Calculations on Ga solute at the Σ19 (116)/[1-10] symmetrical tilt grain boundary of bcc Mo (one impurity atom per 0.61 nm²) with r²SCAN (remark: this method missed its lab check) yield a segregation energy at the most stable site, relative to a substitutional site in bulk Mo (negative = favorable segregation) of -1.06 eV.